Calculated properties

amorphous GaZnO_x (Ga/Zn = 1/1), O atom (bonded to 1 Ga and 2 Zn; 2.80 Å from the defect) at interstitial H (charge -1; as H on metal; nearest metals Ga at 1.6 Å, Zn at 2.2 Å, Ga at 2.5 Å, Zn at 2.9 Å and Zn at 3.0 Å) | LAK on r2SCAN geometries (remark: such values missed their lab check; a learned potential made the glass; usually not the lowest form at this charge) | C_Q (e²qQ/h) of ¹⁷O: 4.92 MHz
SiH₂I₂ + CH₃CH₂OH → SiHI₂OCH₂CH₃ + H₂ (gas-phase protonolysis) | CCSD(T)//ωB97X-D3(BJ) (remark: the same calculation in ωB97M-V missed its lab check on activation energies; its basis overbinds saddles with such heavy atoms, so the barrier is probably too low) | enthalpy of the singlet transition state relative to the separated reactants at 298 K: 112.3 kJ mol⁻¹
Si₄O₅N₂/Si(001), N vacancy (charge 0; spin moment 1 μB; 3.0 Å into the amorphous Si4O5N2 from the interface; nearest its centre are O at 0.2 Å, Si at 1.6 Å and Si at 1.8 Å) in a stack | PBEsol on HSE06 geometries (remark: atoms' shifts narrowly missed their lab check; one small model of the interface; atoms move off their sites) | defect-induced initial-state N 1s core-level shift for one atom 2.8 Å from the defect center: -0.20 eV | defect-induced ΔE_B(O 1s) (initial state, averaged over 2 atoms 2.8 Å from the defect center): -0.05 eV | defect-induced initial-state Si 2p core-level shift for one atom 2.9 Å from the defect center: 0.05 eV | defect-induced initial-state O 1s core-level shift for one atom 3.0 Å from the defect center: 0.10 eV | defect-induced initial-state Si 2p core-level shift for one atom 3.0 Å from the defect center: 0.40 eV | defect-induced initial-state N 1s core-level shift for one atom 3.1 Å from the defect center: 0.12 eV
Mo (bcc) sigma-5 (210)[001] symmetric tilt boundary containing As, A = 0.89 nm² per solute | RPBE (remark: only its sign in r2SCAN was checked against measurements) | Rice-Wang embrittlement energy per solute atom, signed negative for embrittlers and positive for cohesion enhancers, solute not redistributed after cleavage: -1.56 eV
MgO (Fm-3m), B on Mg's site next to N on O's site, charge 0, atom: B with 1 N at 1.41 Å, 2 O at 1.47 Å and 3 Mg at 2.35 to 2.45 Å, part of the defect | HSE06 ΔSCF on r2SCAN geometries (remark: such values missed their lab check, which had only other elements) | ΔE_B(B 1s) relative to B_Mg (q = +1): -1.97 eV
Al(CH₃)F–F bond-breaking step Al(CH₃)F₂* → Al(CH₃)F* + F* on Al-terminated D023-ZrAl₃(110) | r2SCAN+rVV10//rev-vdW-DF2 (remark: the same calculation in rev-vdW-DF2 missed its lab check) | activation energy from the adsorbed reactant: 0.55 eV | apparent activation barrier, referenced to the gas-phase reactant: -1.72 eV
monoclinic zirconia (P2₁/c, monoclinic), Ba_{Zr} center, charge -1, spin 1/2, about C1 symmetry, nucleus: Ba with 8 O at 2.39 to 3.28 Å, part of the defect, 4.45 Å from the atom with the most spin | PBEsol on HSE06 geometries (remark: this charge is never the stable one; the isotropic part lacks core polarization) | isotropic ¹³⁷Ba hyperfine coupling a: 79.9 MHz | anisotropic ¹³⁷Ba hyperfine parameter b (A∥ = a + 2b): 32.8 MHz
P-for-Co substitution at the Σ3 (112)[11̄0] STGB of fluorite-structured CoSi₂, solute coverage 0.96 atoms/nm² | PBEsol + Landauer transport (remark: the same calculation in r2SCAN missed its lab check on pure metals' clean boundaries; may not be converged) | change in specific resistance relative to the clean grain boundary: -0.28 fΩ m² | areal resistance: 1.32 fΩ m² | mean reflection coefficient for electrons: 51.9 % | areal Landauer conductance: 0.3932 ×10¹⁵ S/m²
the gas-phase abstraction Cu(Me-amd) + OH → Cu(CH3NC(CH3)NCH2) + H2O, Me-amd: N,N'-dimethylacetamidinate | CCSD(T)//ωB97X-D3(BJ) (remark: the same calculation in ωB97M-V missed its lab check on transition metals' reaction enthalpies) | heat of reaction ΔH at 298 K: -162.0 kJ mol⁻¹
GeH₄ + (CH₃)₂NNH₂ → GeH₃NHN(CH₃)₂ + H₂ (gas-phase protonolysis) | PW6B95-D3(BJ)//ωB97X-D3(BJ) | heat of reaction ΔH at 298 K: 10.4 kJ mol⁻¹
amorphous InZnO_x (In/Zn = 5/1), O atom (bonded to 3 In; 3.26 Å from the defect) at two interstitial H from a split H2 (charge 0; as one H on metal and a hydroxyl; the metals nearest to either H are In at 1.8 Å, Zn at 2.3 Å, Zn at 2.4 Å, In at 2.8 Å and In at 2.8 Å) | r2SCAN (remark: such values missed their lab check; a learned potential made the glass) | C_Q (e²qQ/h) of ¹⁷O: 3.51 MHz | asymmetry parameter η of the electric field gradient tensor: 0.38
Sn_n cluster (n = 3) adsorbed on a 1T-phase PtSe₂ monolayer, lowest-energy structure found, unreacted with the surface | rev-vdW-DF2 (remark: the same calculation in r2SCAN+rVV10 missed its lab check) | −E_form per atom of the adsorbed cluster, relative to isolated adatoms (positive = stable): 0.67 eV | energy cost of splitting off one atom as an isolated adatom: 1.20 eV
bare Rh(111), ordered monolayer of the thiol C2H6S (R-SH → RS* + ½ H2, R = ethyl), 4.02 molecules per nm², 1 per cell | optB88-vdW on rev-vdW-DF2 geometries (remark: not checked against measurements; noisy by about 0.05 eV) | bare-substrate work function: 5.46 eV
the reaction Ru(CH2CHCHCH2)(PhEt)* → Ru(CH2CHCCH2)(PhEt)* + H* on Ru(10-15) precovered with 5.9 NH per nm², 1.69 nm² cell, PhEt: ethylbenzene | rev-vdW-DF2 (remark: the layer rearranges into a higher form than its reference, and a lower one may exist; the search may have missed a lower arrangement of the layer) | carbon-hydrogen distance in the activated complex (bond being broken): 1.75 Å | ν_imag of the transition state (magnitude, slab frozen): 981 cm^-1 | net adsorbate charge at the transition state from Bader analysis: -0.72 e | ZPE correction to the forward barrier: -0.21 eV
rocksalt-structured Zn₀.₆₇Mg₀.₃₃O with substitutional Ti (4.17% of cation sites) and charge-compensating cation vacancies (4.17% of cation sites), zero pressure, one Zn₂₈Mg₁₆Ti₂O₄₈ SQS | r2SCAN+rVV10 (remark: not checked against measurements) | a-axis lattice constant: 4.234 Å
V_O near the HfO₂/Si(001) interface, 2.7 Å into the amorphous HfO2 from interface 1, the upper (001) face of Si against HfO2, total charge +2, reaction: H in the O vacancy + H on a nearby anion → the vacancy + H2 | HSE06 (remark: one path at one site in one model; the vacancy has moved by the end; not checked against measurements) | E_a,rev: 1.62 eV | reaction energy ΔE_r (E_FS − E_IS): -0.62 eV
cyclo[C(O)CCH₂CH₂CHCCH₂CH₂](ads) + O(ads) → cyclo[C(O)CCHCH₂CHCCH₂CH₂](ads) + OH(ads) on Pt(111) | r2SCAN+rVV10//rev-vdW-DF2 (remark: the same calculation in rev-vdW-DF2 missed its lab check) | activation barrier with respect to the separately adsorbed reactants: 1.16 eV
an O vacancy near the interface of amorphous SiO2 on monolayer MoS2, 5.1 Å into the amorphous SiO2 from interface 1, at a site bonded to 2 Si, Fermi level at the VBM of monolayer MoS2, against O2 molecules | r2SCAN+rVV10 (remark: one site in one model; not checked against measurements) | defect formation energy E_f for q = +1: 5.94 eV | defect formation energy E_f for q = 0: 5.30 eV
the reaction AlI4* → AlI3* + I* on Al/Cu-terminated η2-CuAl(001) (axes b < c < a) | harmonic transition-state theory on RPBE//rev-vdW-DF2 | log10(k_f/s⁻¹) at 200 °C: 11.8 | log10(k_f/s⁻¹) at 300 °C: 11.9 | log10(k_f/s⁻¹) at 400 °C: 11.9 | log10 of the reverse rate coefficient in s⁻¹ per surface site at 300 °C, for unit coverages of the reacting species: 9.1
Ga₂O₃ in the amorphous phase, Ga atom (bonded to 5 O; 2.50 Å from the defect) at an O vacancy with one H 3.0 Å away (charge -1; as H on metal; the missing O was bonded to 3 Ga; the metals nearest to the vacant site are Ga at 1.0 Å, Ga at 1.8 Å, Ga at 2.5 Å, Ga at 3.0 Å and Ga at 3.2 Å) | r2SCAN (remark: such values missed their lab check; a learned potential made the glass; metals trap two of the electrons; includes a lasting rearrangement of the glass) | ⁷¹Ga quadrupolar coupling constant C_Q: -12.9 MHz | asymmetry parameter η of the electric field gradient tensor: 0.32
NF₃ on hydroxylated wurtzite-phase ZnO(0001) carrying 5.6 μ-OH groups per nm², coverage 0.92 per nm², reacted: split into NO (with O from the surface, on O) and 3 × F (on Zn), 3 F-N bonds opened | rev-vdW-DF2//r2SCAN+rVV10 (remark: not checked against measurements; the slab has an unscreened polarization field; other products may be lower) | E_ads for reactive adsorption from the gas phase (negative if exothermic): -5.75 eV
4H-silicon carbide, complex of substitutional magnesium on the silicon site and substitutional vanadium on the silicon site, 4H polytype, charge -2, spin 1/2, on the quasi-cubic site of Si and the quasi-cubic site of Si, about C1 symmetry, nucleus: Si with 4 C at 1.82 to 1.90 Å, 3.05 Å from the atom with the most spin | r2SCAN on HSE06 geometries (remark: the isotropic part lacks core polarization) | ²⁹Si isotropic hyperfine coupling constant: -35.4 MHz | silicon-29 dipolar hyperfine coupling constant (A∥ − A_iso)/2: -1.34 MHz
cation-codoped polar orthorhombic HfO₂ containing La (6.25% of cation sites) and P (6.25% of cation sites), zero pressure, one Hf₂₈La₂P₂O₆₄ SQS | r2SCAN+rVV10 (remark: not checked against measurements; the polar phase is strongly distorted) | B_H: 181 GPa | arithmetic mean of the Voigt and Reuss shear moduli: 71 GPa
m-hafnium oxide, Al_{Hf}-Cuᵢ complex, charge +1, spin 1/2, about C1 symmetry, nucleus: O with 1 Al at 1.92 Å, 1 Cu at 1.95 Å and 2 Hf at 2.17 to 2.22 Å, 1.95 Å from the atom with the most spin | HSE06 | smallest-magnitude principal value of the ¹⁷O hyperfine tensor: -25.6 MHz | ¹⁷O principal hyperfine coupling constant (middle by magnitude): -26.0 MHz | ¹⁷O A-tensor eigenvalue of largest magnitude: -71.1 MHz | core-polarisation term of the isotropic ¹⁷O HFCC: 11.7 MHz
non-crystalline InGaZnO₄ formed by cooling at 3 kelvin per picosecond, Ga atom (bonded to 4 O; 3.98 Å from the defect) at interstitial H (charge -1; as a hydroxyl; nearest metals Zn at 2.5 Å, In at 2.6 Å, In at 2.7 Å, In at 2.7 Å and In at 2.7 Å) | LAK on r2SCAN geometries (remark: such values missed their lab check; a learned potential made the glass; metals trap two of the electrons, and in HSE06 such forms are almost never as stable as charge +1; includes a lasting rearrangement of the glass) | ⁷¹Ga quadrupolar coupling constant C_Q: 8.7 MHz
amorphous 1:3:2 indium-gallium-zinc oxide, O atom (bonded to 1 In, 1 Ga and 2 Zn; 3.10 Å from the defect) at interstitial H (charge -1; as a hydroxyl; nearest metals Zn at 2.6 Å, Zn at 2.7 Å, Ga at 2.7 Å, In at 2.8 Å and Ga at 2.9 Å) | r2SCAN (remark: such values missed their lab check; a learned potential made the glass; metals trap two of the electrons, and in HSE06 such forms are almost never as stable as charge +1; the sign means little, as η is near 1) | C_Q (e²qQ/h) of ¹⁷O: -2.21 MHz | asymmetry parameter η of the electric field gradient tensor: 0.91
rhombohedral lanthanum aluminate, Hf_{Al}-Hᵢ complex, charge 0, atom: O with 1 Al at 1.85 Å, 1 Hf at 2.07 Å and 3 La at 2.33 to 3.12 Å, 2.1 Å from the defect | PBEsol ΔSCF on r2SCAN geometries (remark: such values missed their lab check) | binding-energy shift of the O 1s photoemission peak from its position in the defect-free material: -0.22 eV
aqueous-phase intermediate of the oxidation of GeH₂(SiH₃)-SiH₃, a SiGe cluster model, at its Ge-Si bond by H₂O₂, 4 further explicit waters, etchant at 1 mol/L, multistep oxidation; at this point: with the bond whole | B3LYP-D4/C-PCM | germanium–silicon separation along the bond to the leaving group: 2.396 Å
β-Si₃N₄(0001) with 6.0 × 10¹⁴ NH₂/cm² and 6.0 × 10¹⁴ NH/cm², etch step (*N)2(*NH)TiF + HF(g) + H2O(g) → (*N)2TiF2···*NH2 + H2O(g) (HF adding across the Ti-N back bond (to *NH), with H2O as the proton's relay; Ti in place of the reacting Si atom), 1.50 nm² supercell | transition-state theory on HSE06-D3(BJ)//r2SCAN+rVV10 with a ωB97M-V cluster correction (remark: r2SCAN+rVV10 missed its lab check on barriers; a lower path may exist) | log10 of the elementary-step rate constant in s⁻¹ from the adsorbed state at T = 25 °C: -5.1 | log10 of the elementary-step rate constant in s⁻¹ from the adsorbed state at T = 250 °C: 2.6 | log10 of the elementary-step rate constant in s⁻¹ from the adsorbed state at T = 600 °C: 6.8
the gas-phase ligand exchange Co(acac)2 + BCl3 → Co(acac)Cl + BCl2OC(CH3)(CHC(CH3)(O)), acac: acetylacetonate | transition-state theory with Eckart tunneling on r2SCAN-D4//ωB97X-D3(BJ) (remark: not checked against measurements; overstated, as the saddle lies below the reactants) | log10(k_∞/cm³ molecule⁻¹ s⁻¹) at 100 °C: -11.6 | log10(k_∞/cm³ molecule⁻¹ s⁻¹) at 200 °C: -12.3 | log10(k_∞/cm³ molecule⁻¹ s⁻¹) at 300 °C: -12.7 | log10(k_∞/cm³ molecule⁻¹ s⁻¹) at 400 °C: -13.0
2H-MoS₂ (space group P63/mmc) with Re replacing 4.17% of the Mo atoms (7.7×10²⁰ cm⁻³), bulk layered structure, periodically repeated neutral impurities, r2SCAN+rVV10 lattice of the pure host, spin-orbit coupling not included | TASK on r2SCAN+rVV10 geometries (remark: the same calculation in HSE06 missed its lab check; the sampled k-points may miss some valleys) | electron effective mass from the plasma frequency (undoped host in jellium, same n): 0.747 m0 | unscreened plasma energy ħω_p of the undoped host at the same electron density in jellium: 1.19 eV
AuAl₂ (purple plague) (Fm3̄m, cubic), one P atom captured by the Au monovacancy, nearest neighbors of P: 8 Al | PBEsol on rescaled r2SCAN geometries (remark: not checked against measurements; the lowest interstitial has a host atom off its site, which may take a high barrier to reach; in the undisturbed crystal it would dissolve less, bind to vacancies more strongly and perhaps move faster) | vacancy trapping energy of interstitial phosphorus neglecting zero-point energy (positive when trapping is favorable): 3.34 eV | zero-point-corrected vacancy binding energy E_bind of interstitial P (ZPE from r2SCAN, positive when binding is favorable): 3.34 eV